Computed values

Sn3H12GaN in R3m
functional: rVV10
hole effective mass (harmonic mean over directions): 1.146 mₑ

SrH<sub>2</sub>PbO<sub>2</sub>Cl<sub>2</sub> in Cm
functional: HSE03
hole effective mass (harmonic mean over directions): 1.751 mₑ
Voigt–Reuss–Hill shear modulus: 11.04 GPa
aggregate Young's modulus Y (VRH): 29.19 GPa
max. Γ phonon freq. (computed cell): 3823 1/cm
Poisson's ratio (Hill): 0.323
polycrystalline longitudinal sound velocity: 3.048 km s⁻¹

Te<sub>4</sub>SbAs<sub>3</sub>I<sub>4</sub> in Cm
functional: HSE06+D3(BJ)
hole effective mass (harmonic mean over directions): 0.414 mₑ
max. Γ phonon freq. (computed cell): 220.6 1/cm
formation energy referenced to the P21/m phases of TeAsI and TeSbI: 4.443 meV/atom

Ba<sub>4</sub>Ge<sub>2</sub>SeS<sub>7</sub> in P1
functional: GAM
remark: doubtful
hole effective mass (harmonic mean over directions): 0.740 mₑ